Calculated properties

According to r²SCAN, of the electrons alone, at long wavelengths, Ca2ReO5(CN) in P1 has a linear birefringence of 0.116 and a refractive index (RI) of 1.719.